diamond-cubic Ge(1 1 1) surface (Fd-3m, #227), hydrogen-terminated film, 16.6 Å thick by PBE => distance between the film's outermost nuclei other than H 13.99 Å, shortest distance between two atoms other than H 2.479 Å